First-principles data

* electron-impact dissociative attachment of PF₂Br gas forming PFBr and F⁻: B2GP-PLYP-D3(BJ)//ωB97X-D3(BJ) (remark: not checked against measurements) 0 K thermochemical limit for the reaction 1.80 eV
* gas-phase DEA reaction CF₃CH₂OH + e⁻ → CF₂CH₂OH⁻ + F, parent molecule: 2,2,2-trifluoroethanol: PBE0-D3(BJ)//ωB97X-D3(BJ) (remark: not checked against measurements) 0 K thermochemical limit for the reaction 4.28 eV
* the gas-phase dissociative ionization e⁻ + LaCl3(NCMe) → LaCl2(NCMe)⁺ + Cl + 2 e⁻, NCMe: acetonitrile: B2GP-PLYP-D3(BJ)//ωB97X-D3(BJ) (remark: not checked against measurements) 0 K thermochemical limit for the reaction 10.47 eV
* the gas-phase dissociative ionization e⁻ + Ru(C4H6)(CO)2 → Ru(C4H6)(CO) + CO⁺ + 2 e⁻, ligand: butadiene: r2SCAN-D4//ωB97X-D3(BJ) (remark: not checked against measurements) 0 K thermochemical limit for the reaction 16.00 eV
* the gas-phase dissociative electron attachment e⁻ + InPhCl2 → InPhCl⁻ + Cl: PBE0-D3(BJ)//ωB97X-D3(BJ) (remark: not checked against measurements) 0 K thermochemical limit for the reaction 1.58 eV
* gas-phase dissociative electron attachment e⁻ + 1,4-C6H4F2 → C6H4F⁻ (SMILES Fc1cc[c]cc1) + F, parent molecule: 1,4-difluorobenzene: ωB97M-V//ωB97X-D3(BJ) (remark: not checked against measurements) 0 K thermochemical limit for the reaction 4.17 eV
* the gas-phase dissociative electron attachment e⁻ + VEtCl3 → VEtCl2 + Cl⁻: ωB97M-V//ωB97X-D3(BJ) (remark: not checked against measurements) 0 K thermochemical limit for the reaction -0.42 eV
* gas-phase ion-pair formation e⁻ + SnMe2(tBu) → SnMe2⁻ + tBu⁺ + e⁻: ωB97M-V//ωB97X-D3(BJ) (remark: not checked against measurements) 0 K thermochemical limit for the reaction 7.18 eV
* the gas-phase dissociative electron attachment e⁻ + SnH3F → SnH3⁻ + F: ωB97M-V//ωB97X-D3(BJ) (remark: not checked against measurements) 0 K thermochemical limit for the reaction 3.15 eV
* gas-phase DEA reaction SiF₂(SH) + e⁻ → SiF(SH)⁻ + F: PBE0-D3(BJ)//ωB97X-D3(BJ) (remark: not checked against measurements) 0 K thermochemical limit for the reaction 3.90 eV
* gas-phase dissociative electron attachment e⁻ + AsH2Me → AsH2 + CH3⁻: ωB97M-V//ωB97X-D3(BJ) (remark: not checked against measurements) 0 K thermochemical limit for the reaction 2.59 eV
* electron-impact dissociative attachment of CF₃SF₅ gas forming SF₅CF₂ and F⁻, parent molecule: trifluoromethylsulfur pentafluoride: PBE0-D3(BJ)//ωB97X-D3(BJ) (remark: not checked against measurements) 0 K thermochemical limit for the reaction 1.85 eV
* PF₃⁻ + IrCl fragmentation channel in DEA to gaseous IrCl(PF₃): ωB97M-V//ωB97X-D3(BJ) (remark: not checked against measurements) 0 K thermochemical limit for the reaction 2.61 eV
* e + IrH₂ → H + IrH+ + 2e (dissociative ionization, gas phase): ωB97M-V//ωB97X-D3(BJ) (remark: not checked against measurements) 0 K thermochemical limit for the reaction 11.83 eV
* e + Si₂H₅ → H + SiH₃SiH+ + 2e (dissociative ionization, gas phase): ωB97M-V//ωB97X-D3(BJ) (remark: not checked against measurements) 0 K thermochemical limit for the reaction 11.16 eV
* the gas-phase dissociative electron attachment e⁻ + GeCl(OH)2 → GeCl(OH)⁻ + OH: PBE0-D3(BJ)//ωB97X-D3(BJ) (remark: not checked against measurements) 0 K thermochemical limit for the reaction 1.27 eV
* e + BCl₂(NH₃) → Cl + BCl(NH₃)+ + 2e (dissociative ionization, gas phase): r2SCAN-D4//ωB97X-D3(BJ) (remark: not checked against measurements) 0 K thermochemical limit for the reaction 10.93 eV
* the gas-phase dissociative ionization e⁻ + SnMe3I → SnMe3⁺ + I + 2 e⁻: ωB97M-V//ωB97X-D3(BJ) (remark: not checked against measurements) 0 K thermochemical limit for the reaction 9.30 eV
* gas-phase DEA reaction BrF₂ + e⁻ → BrF⁻ + F: PBE0-D3(BJ)//ωB97X-D3(BJ) (remark: not checked against measurements) 0 K thermochemical limit for the reaction -1.02 eV
* the gas-phase dissociative ionization e⁻ + RuCp(SiH3)(CO)2 → Ru(SiH3)(CO)2⁺ (rearranged) + Cp + 2 e⁻: PBE0-D3(BJ)//ωB97X-D3(BJ) (remark: not checked against measurements) 0 K thermochemical limit for the reaction 11.69 eV
* gas-phase electron-impact dissociative ionization IrCl₂(OH) + e⁻ → OH⁺ + IrCl₂ + 2e⁻: PBE0-D3(BJ)//ωB97X-D3(BJ) (remark: not checked against measurements; a ground state's spin is unsure) 0 K thermochemical limit for the reaction 15.53 eV
* the gas-phase dissociative electron attachment e⁻ + Si(vinyl)Cl → Si(vinyl) + Cl⁻: ωB97M-V//ωB97X-D3(BJ) (remark: not checked against measurements) 0 K thermochemical limit for the reaction 1.02 eV
* gas-phase dissociative electron attachment e⁻ + SeH(OtBu) → SeH⁻ + OtBu: PBE0-D3(BJ)//ωB97X-D3(BJ) (remark: not checked against measurements) 0 K thermochemical limit for the reaction 0.02 eV
* the gas-phase dissociative electron attachment e⁻ + Hf(OMe)4 → Hf(OMe)3⁻ + OCH3: r2SCAN-D4//ωB97X-D3(BJ) (remark: not checked against measurements) 0 K thermochemical limit for the reaction 4.63 eV
* electron-attachment-induced dissociation of gaseous BiI into Bi⁻ and a neutral iodine atom: B2GP-PLYP-D3(BJ)//ωB97X-D3(BJ) (remark: not checked against measurements) 0 K thermochemical limit for the reaction 1.13 eV
* gas-phase dissociative ionization e⁻ + Ni(CO)2(NMe3) → Ni(CO)2⁺ + NMe3 + 2 e⁻: ωB97M-V//ωB97X-D3(BJ) (remark: not checked against measurements; far from the other functionals; the double hybrid and the other functionals disagree) 0 K thermochemical limit for the reaction 8.20 eV
* dissociative electron ionisation of an isolated MoCl(OH) molecule giving neutral Mo(OH), Cl⁺ and 2 outgoing electrons: B2GP-PLYP-D3(BJ)//ωB97X-D3(BJ) (remark: not checked against measurements) 0 K thermochemical limit for the reaction 17.17 eV
* dissociative electron ionisation of an isolated CF₃CH₂OCF₂CHF₂ molecule into CF₃CH₂OCF₂⁺, neutral CHF₂ and 2 outgoing electrons, parent molecule: 1,1,2,2-tetrafluoroethyl 2,2,2-trifluoroethyl ether: PBE0-D3(BJ)//ωB97X-D3(BJ) 0 K thermochemical limit for the reaction 11.41 eV
* gas-phase electron-impact dissociative ionization Ta(CF₃)Cl₄ + e⁻ → CF₃⁺ + TaCl₄ + 2e⁻: ωB97M-V//ωB97X-D3(BJ) (remark: not checked against measurements) 0 K thermochemical limit for the reaction 11.02 eV
* e + MoO₂(NH₂)₂ → O + MoO(NH₂)₂+ + 2e (dissociative ionization, gas phase): PBE0-D3(BJ)//ωB97X-D3(BJ) (remark: not checked against measurements) 0 K thermochemical limit for the reaction 13.54 eV
* the gas-phase dissociative ionization e⁻ + IrHF3 → IrHF2 + F⁺ + 2 e⁻: PBE0-D3(BJ)//ωB97X-D3(BJ) (remark: not checked against measurements) 0 K thermochemical limit for the reaction 20.23 eV
* electron-impact dissociative attachment of SnF₂(NH₂) gas forming SnF(NH₂) and F⁻: B2GP-PLYP-D3(BJ)//ωB97X-D3(BJ) (remark: not checked against measurements) 0 K thermochemical limit for the reaction -0.52 eV